DFT results

At the r²SCAN ΔSCF on r²SCAN+rVV10 geometries level, a surface Ir atom (bonded to 9 Ir, and to S of the adsorbate; 0.1 Å above the adsorbate-free surface's top heavy atom; one of 3 alike) beside reacted SF4 (split into F3S (on Ir) and F (on Ir)) on uncovered (111) face of iridium (coverage 0.98 per nm²) (remark: its lab check passed, but had no case like this; other products may be lower) shows an Ir 4f7/2 binding energy (referenced to the Fermi level, calibrated to one measured line) of 60.42 eV, a XPS chemical shift of Ir 4f7/2 from the substrate component of -0.39 eV, an Ir 4f7/2 CLS in the initial-state approximation, relative to the substrate peak of -0.49 eV and a relaxation contribution to the Ir 4f7/2 chemical shift with respect to the substrate peak of 0.10 eV.